Computed values

1. BaSrTi2O6 (Fm-3m), -2.4% biaxial strain in the (001) plane: PBEsol strain energy 17.81 meV atom⁻¹, average in-plane stress (σxx + σyy)/2 (tensile > 0) -10.11 GPa
2. LiGaAsCl (I2_12_12_1): PET-MAD-S 1.6 (machine-learned potential) cell volume per atom 23 Å³/atom
3. hexagonal niobium diboride: r2SCAN+rVV10 bulk modulus K 299 GPa
4. Ge5Si3 (P3m1): PET-OMAD-S (machine-learned potential) ΔHf 0.0 eV atom⁻¹